crystal; symmetry; functional; result
CaRh2O6; P-31m; r²SCAN + SOC; "magnetic anisotropy constant 0.20 MJ/m³; magnetic anisotropy energy 0.072 meV per magnetic atom"
In(NO3)3; Cc; DFT (r2SCAN); "rms displacement at 298 K (O, a) 0.183 Å; rms displacement at 298 K (O, b) 0.177 Å; rms displacement at 298 K (O, c) 0.175 Å"